[r2SCAN+rVV10] SiO2(101) (α-cristobalite, 4.9 single silanols/nm²), reaction O-SiH2(NHtBu)* + MeOH → O-SiH2(OMe)* + tBuNH2 (co-reactant's ligand exchange; following O-H* + SiH2(NHtBu)2 → O-SiH2(NHtBu)* + tBuNH2; the grafted Si is bonded to one O of the surface), 1.63 nm² supercell (remark: the saddle covers only part of the step; so low a frequency is only rough): lower limit of the transition-state imaginary vibrational frequency = 145 cm-1